DFT results

a-InGaZnO₄ obtained at a quenching rate of 3 K ps⁻¹, O atom (bonded to 2 In and 1 Zn; 3.16 Å from the defect) at interstitial H (charge -1; as a hydroxyl; nearest metals Ga at 2.5 Å, Zn at 2.5 Å, In at 2.6 Å, In at 2.6 Å and Zn at 3.3 Å) / r²SCAN (remark: such values missed their lab check; a learned potential made the glass; it may ionize in a larger cell; metals trap two of the electrons, and in HSE06 such forms are almost never as stable as charge +1) / C_Q(¹⁷O): 4.10 MHz / electric field gradient asymmetry parameter: 0.69